DFT results

ordered Mg0.25Zn0.75S [Cm] was studied in SevenNet-l3i5+D3(BJ) (machine-learned potential), where its mean atomic volume equals 20.2 Å^3/atom.